Simulation summary

## A-La2O3, point defect Bi_La, total magnetic moment 0 μB for q = +2 and 1 μB for q = +1
HSE06 results
remark: one charge is never the lowest (negative U); the host also self-traps holes; such energies were too low in their lab check
vertical photoionization energy (hole release from charge +2): 3.42 eV